Calculated properties

r2SCAN gives BaPd2Ag3 [P6/mmm] a formation energy of -0.33 eV/atom. r2SCAN gives Fe3MnV4 [#123] a formation energy of -0.10 eV/atom. r2SCAN predicts that NbPt6Cu5 [Cmmm] has a formation energy of -0.35 eV/atom. r2SCAN gives NpAc3Ca2N6 [#2] a formation energy of -1.30 eV/atom. r2SCAN+rVV10 predicts that Y3ScSb2 [Immm] has a formation energy of -0.98 eV/atom. r2SCAN gives Fe6V7B8 [#175] a formation energy of -0.55 eV/atom. r2SCAN gives Cr2ScB6 [#191] a formation energy of -0.56 eV/atom. r2SCAN+U predicts that PuBiCs2O6 [#225] has a formation energy of -2.00 eV/atom. r2SCAN gives TiVZn2 [P4/mmm] a formation energy of -0.16 eV/atom. r2SCAN gives CsRb3Na8 [P3m1] a formation energy of 0.00 eV/atom. r2SCAN gives ZnPtHf2 [#38] a formation energy of -0.68 eV/atom. r2SCAN predicts that AgOsCl6 [P42/m] has a formation energy of -0.66 eV/atom.